Computed values

Q: What does HSE06+D3 give for a 2D form of In3Bi2SbTe9 (Cm) (2L)?
A: The cleaving energy is 0.22 J/m².

Task: estimate the r²SCAN result for a (001) slab of Co4LaB4 (P4_2/n) (3.8 Å thin film).
Answer: E_surf 2.62 J/m²